Relaxed structures from a DFT study of Sn on Ga's site next to a vacancy of Ga in InGaZnO4 (P2/m)

They can include metastable forms and reference structures, such as a clean host or a free molecule. Learned potentials proposed many of the starting structures, and made any amorphous part.

A periodic cell (Ga22In24O96SnZn24, charge -2), relaxed in HSE06:
167
Lattice="-6.6269 -7.6318 8.5523 -6.6422 7.5823 -8.6074 -3.3892 -9.5682 -8.6349" pbc="T T T"
O -9.944 -2.09 -14.866
Ga -8.323 -3.007 -14.698
O -13.299 -5.778 -12.878
O -6.722 -5.782 -12.806
O -8.382 -2.978 -12.754
O -9.995 -5.774 -12.692
O -11.662 -2.932 -12.688
O -8.311 2.891 -12.706
In -8.328 0.904 -11.897
In -11.686 -4.851 -11.705
In -8.361 -4.841 -11.647
In -10.023 -2.003 -11.648
O -8.367 -0.985 -10.75
O -11.692 -6.753 -10.713
O -6.706 -3.87 -10.678
O -8.358 -6.737 -10.567
O -10.022 -3.894 -10.55
Zn -8.339 -0.985 -8.771
Zn -11.709 -6.743 -8.729
Zn -5.054 -6.662 -8.737
Zn -6.686 -3.841 -8.692
Ga -6.696 1.849 -8.678
Ga -6.702 -9.568 -8.619
Ga -8.371 -6.728 -8.623
Ga -10.02 -3.886 -8.608
Ga -11.658 -1.033 -8.612
Ga -5.062 -0.989 -8.621
O -10.031 -1.993 -8.452
O -6.773 -7.69 -8.405
O -8.397 -4.849 -8.437
O -6.72 3.715 -8.428
O -13.128 -7.893 -8.255
O -9.951 -7.644 -8.309
O -11.613 -4.804 -8.312
O -4.983 -4.74 -8.274
O -6.659 -1.902 -8.309
O -8.274 0.929 -8.313
O -3.615 -7.787 -8.182
O -10.015 -3.871 -6.474
O -11.662 -1.037 -6.484
O -8.337 4.669 -6.472
O -9.944 -9.552 -6.368
O -6.733 -9.597 -6.449
O -8.396 -6.722 -6.437
O -5.087 -0.988 -6.421
O -6.711 1.837 -6.422
O -9.908 1.887 -6.362
O -13.388 -9.73 -6.344
Zn -13.286 -7.714 -6.265
O -11.543 -6.655 -6.274
O -13.178 -3.817 -6.28
O -6.669 -3.772 -6.327
O -8.275 -0.943 -6.32
O -4.929 4.702 -6.328
Ga -8.336 -10.527 -6.161
Ga -9.987 -7.662 -6.164
Sn -3.374 -7.651 -6.232
O -5.087 -6.577 -6.239
O -3.499 -3.819 -6.244
Zn -11.659 -10.568 -6.11
Zn -5.059 -10.572 -6.066
Ga -11.611 -4.802 -6.148
Ga -5.067 -4.715 -6.074
Zn -9.968 -1.947 -6.063
Ga -6.674 -1.902 -6.116
Ga -8.305 0.928 -6.13
Zn -6.733 -7.663 -6.046
O -14.982 -6.741 -6.035
Zn -8.343 -4.801 -6.036
Zn -3.371 -1.904 -6.039
Zn -5.015 0.932 -6.036
Zn -6.651 3.753 -6.038
O -10.034 -13.357 -4.164
O -8.347 -10.55 -4.225
O -13.23 -7.708 -4.164
O -9.965 -7.701 -4.208
O -3.484 -7.717 -4.175
O -11.606 -4.803 -4.194
O -13.286 -1.937 -4.224
O -6.666 -1.929 -4.169
O -8.318 0.921 -4.184
O -11.622 -10.54 -4.121
O -6.677 -7.667 -4.056
O -8.305 -4.802 -4.055
O -5.079 -4.788 -4.125
O -9.938 -1.962 -4.083
O -11.59 0.859 -4.129
O -3.33 -1.861 -4.039
O -4.971 0.947 -4.048
In -13.317 -9.594 -3.177
In -8.352 -12.471 -3.087
In -11.668 -12.443 -3.138
In -9.998 -9.593 -3.103
In -6.693 -9.588 -3.076
In -11.646 -6.736 -3.147
In -8.341 -6.73 -3.066
In -13.296 -3.861 -3.142
In -9.98 -3.866 -3.061
In -3.347 -3.821 -3.116
In -11.62 -1.007 -3.103
In -8.316 -0.982 -3.073
In -1.666 -0.952 -3.053
In -9.986 1.876 -3.053
In -6.651 1.877 -3.061
In -3.313 1.89 -3.059
In -5.045 -6.702 -3.029
In -6.676 -3.836 -3.028
In -4.994 -0.965 -3.032
O -8.348 -14.336 -2.167
O -11.703 -14.35 -2.144
O -6.702 -11.492 -2.101
O -8.363 -8.656 -2.069
O -13.31 -5.784 -2.05
O -10.013 -5.799 -2.085
O -3.338 -5.767 -2.136
O -11.661 -2.919 -2.093
O -5.01 -2.887 -2.054
O -10.014 -11.481 -2.001
O -11.657 -8.635 -2.001
O -9.956 -0.065 -1.971
O -6.673 -0.036 -2.05
O -5.03 -8.619 -1.943
O -6.69 -5.762 -1.928
O -8.319 -2.899 -1.945
O -1.679 -2.859 -1.949
O -3.314 0.008 -1.924
Zn -3.323 -5.742 -0.154
Zn -13.243 -0.08 -0.155
Ga -10.008 -11.46 -0.075
Zn -6.703 -11.503 -0.117
Zn -8.337 -8.659 -0.082
Zn -9.983 -5.79 -0.107
Zn -11.624 -2.915 -0.109
Zn -4.979 -2.869 -0.071
Zn -6.655 -0.01 -0.056
Ga -6.673 -5.774 0.008
Ga -8.319 -2.925 0.001
Ga -1.687 -2.885 -0.018
Ga -9.942 -0.055 -0.034
O -11.722 -6.743 0.144
O -10.098 -9.572 0.183
O -5.04 -6.724 0.159
O -6.698 -3.885 0.182
O -8.338 -1.064 0.205
O -1.729 -1.015 0.212
O -6.607 -9.526 0.301
O -8.277 -6.701 0.292
O -9.92 -3.854 0.27
O -3.28 -3.818 0.283
O -11.542 -0.986 0.29
O -4.92 -0.924 0.308
O -8.414 -12.138 0.367
O -6.684 -5.783 2.118
O -8.346 -2.95 2.133
O -9.906 -5.744 2.243
O -4.906 -2.838 2.228
O -8.253 -8.58 2.25
Zn -8.333 -12.365 2.353
Ga -6.625 -9.545 2.433
Ga -8.284 -6.704 2.449
Ga -9.937 -3.868 2.447
Zn -4.967 -6.689 2.525
Zn -6.624 -3.839 2.52
Ga -3.296 -3.821 2.455
O -8.283 -6.678 4.383
In -6.585 -5.707 5.532
O -6.653 -7.651 6.496

A periodic cell (Ga22In24O96SnZn24, charge +1, net moment 1 μB), relaxed in HSE06:
167
Lattice="-6.6269 -7.6318 8.5523 -6.6422 7.5823 -8.6074 -3.3892 -9.5682 -8.6349" pbc="T T T"
O -9.976 -1.967 -14.958
Ga -8.362 -2.921 -14.764
O -9.975 -0.053 -12.857
O -13.325 -5.782 -12.838
O -6.723 -5.747 -12.816
O -8.341 -2.927 -12.832
O -10.004 -5.745 -12.685
O -11.686 -2.918 -12.689
O -8.27 2.821 -12.607
In -9.99 -1.968 -11.805
In -11.687 -4.817 -11.684
In -8.356 -4.81 -11.68
In -6.686 -1.966 -11.659
In -8.357 0.858 -11.666
O -11.684 -6.741 -10.709
O -6.718 -3.88 -10.676
O -8.389 -1.055 -10.674
O -8.372 -6.703 -10.565
O -10 -3.82 -10.587
O -6.68 1.741 -10.481
Zn -11.661 -6.773 -8.748
Zn -5.06 -6.718 -8.71
Zn -6.691 -3.86 -8.69
Ga -9.982 -3.848 -8.696
Zn -8.343 -1.009 -8.696
Ga -13.337 -9.597 -8.626
Ga -6.753 -9.571 -8.584
Ga -8.38 -6.724 -8.614
Ga -5.027 -1.027 -8.571
Ga -6.678 1.816 -8.53
O -6.718 3.721 -8.517
O -13.39 -7.713 -8.444
O -6.771 -7.691 -8.415
O -8.416 -4.835 -8.417
O -9.963 -7.665 -8.317
O -11.525 -4.819 -8.319
O -5.007 -4.796 -8.286
O -10.108 -1.975 -8.291
O -6.654 -1.929 -8.287
O -8.298 0.913 -8.265
O -13.394 -4.03 -6.55
O -13.392 -9.642 -6.524
O -6.739 -9.608 -6.482
O -15.051 -6.784 -6.524
O -8.39 -6.754 -6.458
O -6.701 1.869 -6.454
O -8.333 4.696 -6.483
O -3.424 -3.87 -6.414
O -5.063 -1.028 -6.424
O -4.948 4.777 -6.36
O -9.933 -9.576 -6.346
O -11.592 -6.802 -6.334
O -4.984 -6.683 -6.324
O -9.962 -3.893 -6.35
O -6.623 -3.823 -6.328
O -8.249 -0.951 -6.314
O -9.923 1.897 -6.333
Ga -3.372 -7.655 -6.19
Sn -11.696 -4.813 -6.177
Ga -5.008 -4.792 -6.159
Zn -11.667 -10.538 -6.098
Ga -8.328 -10.542 -6.123
Zn -13.373 -7.716 -6.097
Ga -9.95 -7.719 -6.121
Zn -9.878 -1.984 -6.051
Ga -6.641 -1.945 -6.131
Ga -8.302 0.932 -6.134
Zn -4.97 0.91 -6.066
Zn -5.052 -10.523 -6.049
Zn -6.691 -7.679 -6.031
Zn -8.268 -4.854 -6.005
Zn -3.304 -1.927 -6.047
O -11.815 -1.142 -5.995
Zn -6.639 3.788 -6.012
O -12.492 -1.678 -5.015
O -8.331 -10.537 -4.192
O -9.986 -7.675 -4.191
O -5.003 -4.777 -4.206
O -6.651 -1.952 -4.184
O -8.29 0.932 -4.199
O -9.987 -13.378 -4.134
O -11.647 -10.51 -4.122
O -13.302 -7.677 -4.116
O -6.684 -7.668 -4.055
O -11.699 -4.822 -4.142
O -9.904 -1.924 -4.058
O -11.57 0.941 -4.083
O -4.968 0.956 -4.075
O -8.289 -4.819 -4.026
O -3.29 -1.901 -4.029
In -5.005 -6.68 -3.176
In -11.668 -12.439 -3.145
In -8.354 -12.438 -3.072
In -9.991 -9.588 -3.066
In -11.636 -6.787 -3.071
In -9.954 -3.845 -3.062
In -3.347 -3.833 -3.073
In -8.262 -0.977 -3.068
In -5.007 -0.97 -3.083
In -9.932 1.904 -3.094
In -6.628 1.893 -3.068
In -3.346 1.93 -3.058
In -6.703 -9.572 -2.964
In -8.321 -6.725 -2.976
In -6.645 -3.851 -3.044
In -11.502 -0.915 -3.006
In -13.316 -4.018 -2.875
In -1.802 -0.881 -2.942
O -11.717 -2.862 -2.175
O -11.696 -14.364 -2.141
O -6.703 -11.533 -2.054
O -4.907 -8.552 -2.083
O -3.375 -5.759 -2.07
O -10.05 -5.746 -2.089
O -4.999 -2.884 -2.07
O -6.65 -0.021 -2.067
O -8.361 -14.379 -2.009
O -10.038 -11.505 -2.02
O -11.675 -8.648 -1.974
O -8.392 -8.631 -2.038
O -1.633 -2.817 -1.982
O -6.577 -5.753 -1.942
O -8.298 -2.884 -1.947
O -9.896 0.003 -1.944
O -3.396 0.037 -1.903
Ga -5.019 -8.617 -0.233
Ga -8.38 -14.343 -0.06
Ga -10.041 -11.5 -0.072
Zn -3.355 -5.755 -0.085
Zn -9.981 -5.749 -0.09
Zn -11.634 -2.89 -0.117
Zn -4.982 -2.876 -0.082
Zn -6.625 -0.03 -0.078
Zn -6.744 -11.424 -0.001
O -6.554 -9.502 -0.049
Ga -6.658 -5.762 -0.001
Ga -8.309 -2.896 -0.004
Ga -1.685 -2.869 0.025
O -8.47 -12.487 0.061
O -10.08 -9.651 0.109
Zn -8.288 -8.622 0.095
O -1.737 -0.985 0.143
O -9.984 -15.294 0.224
O -11.687 -6.772 0.188
O -8.266 -6.611 0.165
O -6.689 -3.87 0.196
O -9.935 -3.788 0.237
O -8.341 -1.008 0.191
O -11.571 -0.95 0.21
O -5.045 -6.82 0.325
O -3.271 -3.81 0.27
O -4.94 -0.953 0.32
O -8.45 -8.454 2.119
O -8.351 -2.903 2.125
O -6.735 -5.759 2.152
O -9.918 -5.668 2.226
O -4.899 -2.845 2.261
Ga -9.952 -3.813 2.43
Ga -8.338 -6.7 2.455
Zn -5.036 -6.619 2.547
Zn -6.638 -3.818 2.518
Ga -3.297 -3.807 2.475
Zn -8.392 -12.43 2.551
O -8.319 -6.694 4.418
In -6.637 -5.722 5.48
O -6.659 -7.728 6.421
Zn -6.647 -7.646 8.462

A periodic cell (Ga22In24O96SnZn24, net moment 2 μB), relaxed in HSE06:
167
Lattice="-6.6269 -7.6318 8.5523 -6.6422 7.5823 -8.6074 -3.3892 -9.5682 -8.6349" pbc="T T T"
O -9.971 -1.959 -14.937
O -9.978 -0.045 -12.854
O -13.342 -5.796 -12.831
O -6.711 -5.766 -12.812
O -8.332 -2.921 -12.834
O -10.001 -5.755 -12.698
O -11.687 -2.917 -12.691
O -8.329 2.807 -12.63
In -9.986 -1.964 -11.812
In -11.686 -4.826 -11.708
In -8.349 -4.822 -11.702
In -6.685 -1.953 -11.669
In -8.352 0.888 -11.657
O -11.682 -6.746 -10.716
O -6.722 -3.874 -10.688
O -8.381 -1.037 -10.686
O -8.362 -6.717 -10.576
O -9.992 -3.83 -10.607
Zn -11.657 -6.771 -8.755
Zn -5.063 -6.725 -8.706
Zn -6.693 -3.858 -8.704
Ga -9.97 -3.85 -8.715
Zn -8.33 -0.996 -8.708
Ga -13.338 -9.597 -8.632
Ga -6.734 -9.589 -8.615
Ga -8.374 -6.733 -8.629
Ga -5.029 -1.016 -8.577
Ga -6.676 1.848 -8.565
O -13.386 -7.714 -8.452
O -6.772 -7.709 -8.43
O -8.407 -4.845 -8.433
O -6.715 3.739 -8.411
O -9.959 -7.665 -8.325
O -11.516 -4.815 -8.334
O -5.019 -4.8 -8.294
O -10.081 -1.978 -8.335
O -6.649 -1.93 -8.3
O -8.285 0.93 -8.284
O -13.399 -4.054 -6.574
O -13.377 -9.626 -6.512
O -6.754 -9.601 -6.466
O -15.047 -6.783 -6.531
O -8.388 -6.752 -6.462
O -11.586 -6.792 -6.351
O -9.949 -3.881 -6.388
O -3.436 -3.87 -6.446
O -5.056 -1.022 -6.444
O -6.691 1.852 -6.438
O -8.35 4.693 -6.441
O -9.93 -9.569 -6.35
O -4.991 -6.683 -6.325
O -6.624 -3.817 -6.331
O -8.225 -0.942 -6.331
O -9.91 1.883 -6.313
O -4.932 4.78 -6.333
Ga -14.978 -10.546 -6.22
Ga -3.371 -7.651 -6.184
Sn -11.686 -4.799 -6.189
Ga -5.015 -4.794 -6.16
Zn -11.663 -10.532 -6.094
Ga -8.329 -10.534 -6.103
Zn -5.056 -10.515 -6.061
Zn -13.366 -7.702 -6.093
Ga -9.951 -7.711 -6.117
Zn -9.831 -1.983 -6.059
Ga -6.628 -1.941 -6.127
O -11.695 -1.065 -6.148
Ga -8.288 0.935 -6.125
Zn -4.968 0.911 -6.058
Zn -6.694 -7.683 -6.029
Zn -8.269 -4.852 -6.012
Zn -3.304 -1.93 -6.04
Zn -6.635 3.784 -6.041
O -12.36 -1.681 -5.199
O -8.34 -10.53 -4.175
O -9.996 -7.665 -4.191
O -11.678 -4.803 -4.165
O -5.021 -4.785 -4.21
O -6.653 -1.948 -4.185
O -8.289 0.922 -4.189
O -9.99 -13.385 -4.122
O -11.644 -10.506 -4.119
O -13.299 -7.656 -4.113
O -6.689 -7.67 -4.052
O -9.903 -1.927 -4.068
O -11.58 0.932 -4.078
O -4.958 0.942 -4.068
O -8.299 -4.816 -4.035
O -3.334 -1.936 -4.042
In -5.01 -6.686 -3.169
In -11.671 -12.441 -3.143
In -8.359 -12.44 -3.065
In -10 -9.576 -3.055
In -11.654 -6.742 -3.062
In -6.656 -3.851 -3.052
In -9.96 -3.842 -3.052
In -8.269 -0.98 -3.059
In -4.989 -0.978 -3.062
In -9.94 1.888 -3.085
In -6.622 1.886 -3.075
In -3.321 1.891 -3.052
In -6.701 -9.574 -2.953
In -8.327 -6.724 -2.983
In -13.364 -3.878 -2.978
In -3.375 -3.845 -3.048
In -1.712 -0.986 -3.024
In -11.545 -0.944 -3.027
O -11.699 -14.359 -2.133
O -6.697 -11.542 -2.06
O -4.906 -8.559 -2.083
O -3.397 -5.773 -2.056
O -10.04 -5.747 -2.083
O -11.669 -2.874 -2.124
O -5.031 -2.894 -2.053
O -6.645 -0.026 -2.064
O -8.359 -14.377 -2.001
O -10.046 -11.5 -2.017
O -11.683 -8.625 -1.981
O -8.394 -8.626 -2.036
O -13.31 -5.783 -1.961
O -6.592 -5.751 -1.947
O -8.298 -2.885 -1.942
O -1.766 -2.898 -1.86
O -9.916 -0.016 -1.946
O -3.324 -0.013 -1.929
Ga -5.011 -8.622 -0.224
Ga -8.381 -14.343 -0.055
Ga -10.05 -11.499 -0.066
O -6.553 -9.509 -0.072
Zn -3.358 -5.757 -0.078
Zn -9.979 -5.749 -0.085
Zn -11.632 -2.891 -0.104
Zn -4.993 -2.879 -0.07
Zn -6.618 -0.031 -0.074
O -8.477 -12.486 0.049
Zn -6.744 -11.432 -0.013
Ga -6.658 -5.764 -0.005
Ga -8.309 -2.895 0
O -10.083 -9.644 0.092
Zn -8.286 -8.625 0.094
Ga -1.713 -2.884 0.072
O -9.987 -15.288 0.241
O -11.697 -6.758 0.164
O -8.265 -6.615 0.172
O -6.697 -3.873 0.203
O -8.34 -1.007 0.191
O -1.729 -0.99 0.222
O -5.048 -6.813 0.298
O -9.927 -3.792 0.262
O -4.929 -0.953 0.305
O -11.565 -0.948 0.259
O -3.312 -3.829 0.359
O -8.445 -8.462 2.117
O -6.726 -5.758 2.145
O -8.347 -2.896 2.138
O -9.914 -5.677 2.226
O -4.92 -2.831 2.29
Ga -9.945 -3.818 2.434
Zn -8.404 -12.427 2.548
Ga -8.328 -6.705 2.459
Zn -6.644 -3.821 2.531
Ga -3.316 -3.813 2.478
Zn -5.021 -6.596 2.555
O -8.3 -6.699 4.408
In -6.64 -5.731 5.502
O -6.646 -7.687 6.474
Zn -6.648 -7.648 8.48

A periodic cell (Ga22In24O96SnZn24, charge +1, net moment 1 μB), relaxed in HSE06:
167
Lattice="-6.6269 -7.6318 8.5523 -6.6422 7.5823 -8.6074 -3.3892 -9.5682 -8.6349" pbc="T T T"
O -9.936 -2.065 -14.855
O -13.344 -5.798 -12.825
O -6.712 -5.789 -12.795
O -8.323 -2.936 -12.782
O -10.036 -0.086 -12.794
O -10.014 -5.78 -12.671
O -11.668 -2.932 -12.671
O -8.314 2.842 -12.624
In -11.682 -4.841 -11.673
In -8.357 -4.833 -11.674
In -10.009 -1.99 -11.678
In -8.333 0.898 -11.684
In -6.686 -1.967 -11.636
O -11.73 -6.772 -10.69
O -6.707 -3.89 -10.666
O -8.381 -1.017 -10.68
O -8.367 -6.728 -10.561
O -10.011 -3.88 -10.558
Zn -11.628 -6.716 -8.713
Zn -5.054 -6.696 -8.745
Zn -13.278 -3.848 -8.714
Zn -6.714 -3.847 -8.683
Zn -8.348 -0.997 -8.695
Ga -6.702 -9.577 -8.617
Ga -8.366 -6.729 -8.618
Ga -10.012 -3.871 -8.613
Ga -5.058 -0.976 -8.592
Ga -6.688 1.857 -8.588
O -13.224 -7.872 -8.458
O -6.77 -7.697 -8.414
O -8.411 -4.848 -8.411
O -10.055 -1.992 -8.414
O -6.721 3.733 -8.393
O -9.953 -7.659 -8.321
O -11.609 -4.795 -8.327
O -5.011 -4.764 -8.292
O -6.646 -1.91 -8.304
O -8.288 0.935 -8.284
O -3.558 -7.769 -8.223
O -13.372 -9.596 -6.512
O -6.727 -9.588 -6.455
O -8.407 -6.73 -6.451
O -10.047 -3.889 -6.456
O -3.371 -3.88 -6.458
O -9.958 -9.546 -6.373
O -11.606 -6.696 -6.381
O -13.251 -3.838 -6.386
O -11.684 -1.034 -6.443
O -5.062 -1.01 -6.427
O -6.698 1.842 -6.436
O -8.347 4.67 -6.424
Sn -3.332 -7.634 -6.257
O -14.917 -6.707 -6.261
O -5.052 -6.589 -6.255
O -6.628 -3.786 -6.33
O -8.27 -0.96 -6.332
O -9.911 1.884 -6.303
O -4.91 4.737 -6.296
Ga -14.934 -10.6 -6.169
Ga -8.335 -10.509 -6.191
Ga -9.991 -7.667 -6.162
Ga -11.641 -4.813 -6.151
Ga -8.294 0.918 -6.151
Zn -11.662 -10.55 -6.106
Zn -5.058 -10.559 -6.058
Zn -6.725 -7.656 -6.063
Zn -8.337 -4.799 -6.063
Ga -5.02 -4.728 -6.117
Zn -9.98 -1.953 -6.069
Ga -6.663 -1.914 -6.121
Zn -13.277 -7.685 -6.035
Zn -3.351 -1.925 -6.046
Zn -4.999 0.923 -6.032
Zn -6.64 3.769 -6.022
O -8.349 -10.491 -4.239
O -10.007 -7.664 -4.221
O -11.656 -4.823 -4.217
O -5.003 -4.758 -4.177
O -13.297 -1.977 -4.224
O -6.659 -1.936 -4.18
O -8.277 0.9 -4.199
O -9.974 -13.402 -4.113
O -11.644 -10.528 -4.12
O -13.269 -7.69 -4.073
O -6.665 -7.644 -4.074
O -8.302 -4.792 -4.081
O -9.948 -1.937 -4.082
O -3.333 -1.924 -4.061
O -11.606 0.933 -4.082
O -4.976 0.934 -4.049
In -8.351 -12.37 -3.189
In -9.908 1.835 -3.158
In -11.675 -12.449 -3.143
In -10.01 -9.558 -3.118
In -6.682 -9.551 -3.075
In -11.647 -6.719 -3.075
In -8.336 -6.708 -3.086
In -5.028 -6.689 -3.073
In -13.294 -3.867 -3.072
In -9.979 -3.861 -3.094
In -6.662 -3.842 -3.068
In -11.63 -1.014 -3.11
In -8.298 -1.005 -3.073
In -4.995 -0.979 -3.051
In -1.691 -0.987 -3.057
In -3.351 -3.826 -3.03
In -6.634 1.872 -3.041
In -3.34 1.879 -3.047
O -11.702 -14.364 -2.157
O -8.357 -14.335 -2.132
O -6.738 -11.491 -2.084
O -8.367 -8.632 -2.09
O -10.003 -5.773 -2.087
O -3.374 -5.765 -2.074
O -11.645 -2.921 -2.091
O -6.673 -0.045 -2.05
O -10.002 -11.483 -2.011
O -11.649 -8.632 -1.98
O -5.013 -8.599 -1.958
O -13.306 -5.776 -1.977
O -6.666 -5.748 -1.953
O -8.313 -2.908 -1.957
O -5.026 -2.888 -2.046
O -9.961 -0.041 -1.974
O -1.685 -2.868 -1.917
O -3.322 -0.018 -1.926
Ga -10.105 -11.419 -0.09
Zn -8.335 -8.621 -0.107
Zn -9.978 -5.769 -0.102
Zn -3.344 -5.738 -0.095
Zn -11.627 -2.94 -0.104
Zn -4.988 -2.874 -0.07
Ga -9.956 -0.166 -0.054
Zn -6.637 -0.028 -0.069
Ga -5.014 -8.597 -0.021
Ga -6.67 -5.764 -0.015
Ga -8.308 -2.939 -0.021
Ga -1.691 -2.881 0.022
O -8.431 -12.243 0.142
O -10.081 -9.567 0.165
O -11.704 -6.739 0.157
O -5.054 -6.721 0.199
O -6.696 -3.887 0.206
O -8.336 -1.074 0.195
O -1.725 -1.014 0.231
O -6.61 -9.504 0.286
O -8.268 -6.682 0.288
O -9.911 -3.836 0.294
O -3.291 -3.811 0.324
O -11.57 -1.008 0.291
O -4.919 -0.938 0.331
O -8.26 -8.583 2.234
O -6.698 -5.777 2.16
O -9.908 -5.734 2.24
O -8.337 -2.925 2.174
O -4.914 -2.832 2.291
Ga -6.641 -9.535 2.444
Ga -8.298 -6.703 2.427
Zn -4.987 -6.683 2.523
Ga -9.928 -3.86 2.452
Zn -6.627 -3.838 2.521
Ga -3.308 -3.819 2.461
Zn -8.297 -12.379 2.574
O -8.327 -6.717 4.373
In -6.695 -5.773 5.47
O -6.663 -7.669 6.478
Zn -6.626 -7.666 8.443

A periodic cell (Ga22In24O96SnZn24, net moment 2 μB), relaxed in HSE06:
167
Lattice="-6.6269 -7.6318 8.5523 -6.6422 7.5823 -8.6074 -3.3892 -9.5682 -8.6349" pbc="T T T"
O -9.934 -2.072 -14.842
O -13.292 -5.77 -12.877
O -6.72 -5.785 -12.804
O -8.325 -2.942 -12.778
O -10.058 -0.096 -12.777
O -10.003 -5.776 -12.684
O -11.662 -2.931 -12.68
O -8.319 2.849 -12.631
In -11.686 -4.848 -11.694
In -8.356 -4.838 -11.67
In -10.015 -1.997 -11.669
In -8.338 0.899 -11.707
In -6.687 -1.967 -11.643
O -11.711 -6.763 -10.691
O -6.707 -3.889 -10.665
O -8.381 -1.016 -10.688
O -8.362 -6.733 -10.564
O -10.013 -3.888 -10.558
Zn -11.638 -6.724 -8.729
Zn -5.06 -6.689 -8.747
Zn -6.715 -3.848 -8.683
Zn -8.349 -0.996 -8.703
Ga -6.703 -9.573 -8.621
Ga -8.371 -6.733 -8.626
Ga -10.017 -3.88 -8.615
Ga -5.06 -0.978 -8.596
Ga -6.69 1.853 -8.604
O -13.215 -7.882 -8.368
O -6.777 -7.696 -8.4
O -8.411 -4.853 -8.413
O -10.051 -2.001 -8.425
O -6.714 3.726 -8.412
O -9.957 -7.66 -8.314
O -11.615 -4.803 -8.316
O -5.014 -4.761 -8.269
O -6.649 -1.911 -8.304
O -8.28 0.929 -8.299
O -3.603 -7.786 -8.189
O -13.366 -9.612 -6.493
O -10.045 -3.892 -6.46
O -11.684 -1.05 -6.477
O -8.332 4.674 -6.466
O -9.95 -9.554 -6.365
O -6.733 -9.595 -6.443
O -11.604 -6.701 -6.365
O -8.412 -6.73 -6.444
O -3.386 -3.86 -6.426
O -13.251 -3.843 -6.375
O -5.067 -1.004 -6.426
O -6.705 1.84 -6.432
O -9.913 1.888 -6.355
O -6.637 -3.779 -6.323
O -8.274 -0.951 -6.33
O -4.911 4.734 -6.307
Ga -14.933 -10.604 -6.167
Ga -8.333 -10.526 -6.166
Ga -9.992 -7.673 -6.16
Sn -3.355 -7.642 -6.236
O -14.944 -6.72 -6.201
O -5.066 -6.581 -6.228
Ga -11.641 -4.818 -6.156
Zn -11.656 -10.555 -6.107
Zn -5.057 -10.564 -6.064
Zn -13.288 -7.69 -6.06
Zn -6.733 -7.661 -6.059
Zn -8.339 -4.801 -6.057
Ga -5.028 -4.72 -6.103
Zn -9.98 -1.954 -6.075
Ga -6.668 -1.907 -6.116
Ga -8.307 0.927 -6.131
Zn -3.353 -1.91 -6.037
Zn -5.001 0.928 -6.034
Zn -6.639 3.768 -6.031
O -10.031 -13.361 -4.159
O -8.352 -10.544 -4.223
O -10.002 -7.678 -4.219
O -11.651 -4.825 -4.22
O -5.011 -4.751 -4.163
O -13.298 -1.981 -4.235
O -6.661 -1.926 -4.177
O -8.316 0.923 -4.188
O -11.652 -10.521 -4.124
O -13.269 -7.693 -4.084
O -6.671 -7.656 -4.068
O -8.3 -4.796 -4.076
O -9.941 -1.953 -4.093
O -3.326 -1.905 -4.053
O -11.598 0.867 -4.131
O -4.97 0.943 -4.051
In -11.676 -12.449 -3.155
In -8.35 -12.469 -3.129
In -10.002 -9.585 -3.121
In -6.693 -9.577 -3.082
In -11.646 -6.728 -3.089
In -8.337 -6.717 -3.081
In -5.037 -6.693 -3.056
In -13.295 -3.865 -3.084
In -9.978 -3.862 -3.093
In -6.666 -3.833 -3.057
In -11.629 -1.013 -3.13
In -8.312 -0.985 -3.081
In -1.671 -0.957 -3.064
In -9.986 1.881 -3.103
In -6.647 1.876 -3.056
In -3.313 1.885 -3.058
In -3.348 -3.815 -3.027
In -4.992 -0.968 -3.045
O -11.699 -14.352 -2.147
O -8.323 -14.322 -2.144
O -6.722 -11.493 -2.082
O -8.371 -8.643 -2.092
O -10.008 -5.779 -2.093
O -3.371 -5.763 -2.079
O -11.646 -2.92 -2.101
O -6.675 -0.037 -2.057
O -10.019 -11.483 -1.998
O -11.648 -8.635 -1.981
O -5.023 -8.613 -1.954
O -13.304 -5.78 -1.993
O -6.673 -5.748 -1.951
O -8.318 -2.898 -1.96
O -5.025 -2.877 -2.045
O -9.967 -0.056 -1.971
O -1.675 -2.853 -1.928
O -3.316 -0.005 -1.929
Ga -10.11 -11.423 -0.097
Zn -6.65 -11.447 -0.12
Zn -8.34 -8.621 -0.109
Zn -9.978 -5.775 -0.107
Zn -3.341 -5.74 -0.092
Zn -11.628 -2.936 -0.115
Zn -4.986 -2.868 -0.061
Ga -9.962 -0.161 -0.07
Zn -6.635 -0.027 -0.075
Ga -5.022 -8.609 -0.017
Ga -6.675 -5.766 -0.007
Ga -8.314 -2.934 -0.019
Ga -1.684 -2.876 0.012
O -8.444 -12.23 0.241
O -10.084 -9.569 0.173
O -11.706 -6.74 0.157
O -5.056 -6.73 0.178
O -6.701 -3.883 0.186
O -8.337 -1.063 0.189
O -1.727 -1.006 0.225
O -6.625 -9.519 0.286
O -8.276 -6.688 0.274
O -9.918 -3.842 0.277
O -3.283 -3.807 0.294
O -11.569 -1.005 0.3
O -4.918 -0.926 0.319
O -6.694 -5.775 2.118
O -8.349 -2.921 2.139
O -8.258 -8.573 2.241
O -9.901 -5.735 2.242
O -4.909 -2.838 2.243
Ga -6.645 -9.541 2.436
Ga -9.931 -3.861 2.446
Ga -3.296 -3.814 2.45
Ga -8.285 -6.694 2.456
Zn -4.986 -6.69 2.515
Zn -6.631 -3.835 2.516
Zn -8.309 -12.383 2.553
O -8.284 -6.687 4.387
In -6.582 -5.706 5.548
O -6.647 -7.665 6.484
Zn -6.622 -7.661 8.438
